With PBE, we obtain for rhombohedral V2ON [#166] (no spin) an energy of formation of -1.4 eV/atom. Calculations on orthorhombic Pa2Ru5B4 [#69] with r²SCAN yield an energy of formation of -0.5 eV/atom. Calculations on perovskite LuMnO3 with r2SCAN+U yield an energy of formation of -3.0 eV/atom. With r2SCAN+D4, we obtain for trigonal LiNb2Te4 [#164] an energy of formation of -0.7 eV/atom.